wurtzite Al0.75Sc0.25N with Lu on 2.08% of the cation sites, stress-free, one quasi-random Al35Sc12LuN48 cell, uniform polarization reversal through the layered hexagonal structure by r2SCAN+rVV10 → mean travel of the anions relative to the cations 1.095 Å, effective charge of an anion over its travel -3.00 e
H2O* + I* → HI* + OH* on W(110) by harmonic transition-state theory on RPBE//rev-vdW-DF2 → log10 of the forward rate constant in s⁻¹ (200 °C, per site at unit coverages) -1.2, log10 of the forward rate constant in s⁻¹ (300 °C, per site at unit coverages) 1.1, log10 of the forward rate constant in s⁻¹ (400 °C, per site at unit coverages) 2.7, log10 of the backward rate constant in s⁻¹ (300 °C, per site at unit coverages) 11.7
gaseous Mo(CO)5(PF3), name: pentacarbonyl(trifluorophosphine)molybdenum by ωB97M-V//ωB97X-D3(BJ) (remark: not checked against measurements) → vertical electron affinity 0.02 eV, adiabatic electron affinity 0.49 eV, anion vertical detachment energy 1.67 eV
gas-phase ion-pair dissociation e⁻ + SnF(NH2)2 → Sn(NH2)2⁺ + F⁻ + e⁻ by PBE0-D3(BJ)//ωB97X-D3(BJ) (remark: not checked against measurements) → thermochemical threshold energy at 0 K 8.28 eV